Calculated properties

Q: What does PBEsol on HSE06 geometries give for a substitutional N dopant complexed with a substitutional Se dopant (NSi–SeSi) in diamond cubic silicon (charge 0, spin 1/2, about C3v symmetry, nucleus: Si with 4 Si at 2.35 to 2.41 Å, 5.91 Å from the atom with the most spin, mean of 6 alike) (remark: the cell is far too small for this state; sensitive to the k-mesh)?
A: The net unpaired spin inside the atomic Voronoi polyhedron is 0.007 electrons.

Task: estimate the DFT-HSE06 result for F on O's site next to N on O's site in HfO2 (Pca21) (charge -1, spin 1/2, on the O site with 3 Hf at a mean 2.10 Å and the O site with 4 Hf at a mean 2.18 Å, about C1 symmetry, nucleus: F with 3 Hf at 2.15 to 2.31 Å, part of the defect, 2.15 Å from the atom with the most spin) (remark: this charge is never the stable one; the electron may be partly the host's own).
Answer: net unpaired spin inside the atomic Voronoi polyhedron 0.009 electrons

Q: What does DFT-HSE06 give for Au on the Si site (AuSi) in 4H-silicon carbide (P6_3mc, hexagonal) (4H polytype, charge +1, spin 1, on the hexagonal site of Si, about Cs symmetry, nucleus: Si with 4 C at 1.86 to 1.89 Å, 3.78 Å from the atom with the most spin, mean of 2 alike) (remark: the ground state is unsure)?
A: The net unpaired spin inside the atomic Voronoi polyhedron is 0.011 electrons, the integrated s spin density inside the atomic PAW sphere is -0.002 electrons, the integrated p spin density inside the atomic PAW sphere is -0.005 electrons and the integrated d spin density inside the atomic PAW sphere is 0.009 electrons.

Q: What does r2SCAN on HSE06 geometries give for Cr on Ga's site in zinc-blende GaP (F-43m) (charge 0, spin 3/2, about C3v symmetry, nucleus: Ga with 4 P at 2.36 to 2.38 Å, 3.83 Å from the atom with the most spin, mean of 6 alike)?
A: The net unpaired spin inside the atomic Voronoi polyhedron is 0.009 electrons.

Q: What does r2SCAN on HSE06 geometries give for Al on the Zr site complexed with La on the Zr site (AlZr–LaZr) in ordered Hf0.5Zr0.5O2 (Pc, monoclinic) (polar orthorhombic phase, Hf and Zr in alternate (001) planes, charge -1, spin 1/2, about C1 symmetry, nucleus: La with 8 O at 2.31 to 2.90 Å, part of the defect, 4.48 Å from the atom with the most spin) (remark: this charge is never the stable one)?
A: The net unpaired spin inside the atomic Voronoi polyhedron is 0.018 electrons.

Task: estimate the DFT-HSE06 result for Zn on Sn's site next to interstitial H in rutile SnO2 (P42/mnm) (charge 0, spin 1/2, about C1 symmetry, nucleus: Sn with 6 O at 2.05 to 2.08 Å, 4.85 Å from the atom with the most spin).
Answer: net unpaired spin inside the atomic Voronoi polyhedron 0.000 electrons and integrated d spin density inside the atomic PAW sphere 0.001 electrons

Q: What does PBEsol on HSE06 geometries give for Cl on O's site next to Mg on Al's site in α-Al2O3 (R-3c) (charge +1, spin 1/2, about C1 symmetry, nucleus: Al with 5 O at 1.77 to 2.02 Å and 1 Cl at 2.26 Å, 2.02 Å from the atom with the most spin) (remark: this charge is never the stable one)?
A: The net unpaired spin inside the atomic Voronoi polyhedron is -0.003 electrons.

Task: estimate the r2SCAN on HSE06 geometries result for F on O's site next to P on Si's site in ZrSiO4 (I41/amd) (charge -1, spin 1/2, about C1 symmetry, nucleus: Si with 4 O at 1.60 to 1.63 Å, 3.65 Å from the atom with the most spin) (remark: this charge is never the stable one).
Answer: net unpaired spin inside the atomic Voronoi polyhedron 0.004 electrons

Task: estimate the DD-PBE0 on HSE06 geometries result for Se on the N site (SeN) in beta-silicon nitride (P6_3/m, hexagonal) (charge -2, spin 1/2, on the N site with 3 Si at a mean 1.74 Å, about C1 symmetry, nucleus: Si with 3 N at 1.78 to 1.85 Å and 1 Si at 2.45 Å, 3.03 Å from the atom with the most spin) (remark: this charge is never the stable one).
Answer: net unpaired spin inside the atomic Voronoi polyhedron 0.087 electrons

Task: estimate the r2SCAN on HSE06 geometries result for N on O's site next to N on O's site in Si2N2O (Cmc21) (charge +1, spin 1/2, about Cs symmetry, nucleus: Si with 4 N at 1.69 to 1.84 Å, 2.7 Å from the atom with the most spin, mean of 2 alike).
Answer: net unpaired spin inside the atomic Voronoi polyhedron 0.007 electrons

Q: What does r2SCAN on HSE06 geometries give for Mn on the Ti site (MnTi) in rutile titanium dioxide (charge -2, spin 5/2, about D2h symmetry, nucleus: Mn with 6 O at 2.07 to 2.11 Å, part of the defect and with the most spin)?
A: The net unpaired spin inside the atomic Voronoi polyhedron is 4.364 electrons.

Q: What does DFT-HSE06 give for Hg on the Si site (HgSi) in zinc-blende Si0.5Ge0.5 (an ordered alloy, charge -1, spin 1/2, about Cs symmetry, nucleus: Ge with 4 Si at 2.39 to 2.40 Å, 3.82 Å from the atom with the most spin) (remark: sensitive to the k-mesh)?
A: The net unpaired spin inside the atomic Voronoi polyhedron is 0.029 electrons, the integrated s spin density inside the atomic PAW sphere is 0.002 electrons, the integrated p spin density inside the atomic PAW sphere is 0.017 electrons and the integrated d spin density inside the atomic PAW sphere is 0.001 electrons.

Q: What does DFT-HSE06 give for Fe on the Ga site complexed with Zn on the Ga site (FeGa–ZnGa) in beta-gallium oxide (charge -1, spin 5/2, on the Ga site with 4 O at a mean 1.84 Å and the Ga site with 6 O at a mean 2.00 Å, about C1 symmetry, nucleus: Fe with 6 O at 1.88 to 2.17 Å, part of the defect and with the most spin)?
A: The net unpaired spin inside the atomic Voronoi polyhedron is 4.287 electrons, the integrated s spin density inside the atomic PAW sphere is 0.014 electrons, the integrated p spin density inside the atomic PAW sphere is 0.025 electrons and the integrated d spin density inside the atomic PAW sphere is 4.208 electrons.

Q: What does PBEsol on HSE06 geometries give for Re on the Ga site (ReGa) in wurtzite gallium nitride (P6_3mc, hexagonal) (charge +1, spin 1/2, about Cs symmetry, nucleus: Ga with 4 N at 1.93 to 1.97 Å, 3.15 Å from the atom with the most spin)?
A: The net unpaired spin inside the atomic Voronoi polyhedron is 0.000 electrons.

Q: What does PBEsol on HSE06 geometries give for Y on the Zr site complexed with an interstitial H atom (Y_Zr–H_i) in baddeleyite (zirconia) (charge -1, spin 1/2, about C1 symmetry, nucleus: Y with 7 O at 2.16 to 2.36 Å, part of the defect, 4.25 Å from the atom with the most spin) (remark: this charge is never the stable one)?
A: The net unpaired spin inside the atomic Voronoi polyhedron is 0.000 electrons.

Q: What does DFT-HSE06 give for C on the Si site complexed with Zr on the Si site (CSi–ZrSi) in α-quartz silica (charge -1, spin 1/2, about C1 symmetry, nucleus: Si with 4 O at 1.61 to 1.63 Å, 2.57 Å from the atom with the most spin) (remark: a lower, rearranged state exists)?
A: The net unpaired spin inside the atomic Voronoi polyhedron is 0.001 electrons, the integrated s spin density inside the atomic PAW sphere is 0.001 electrons, the integrated p spin density inside the atomic PAW sphere is 0.001 electrons and the integrated d spin density inside the atomic PAW sphere is 0.001 electrons.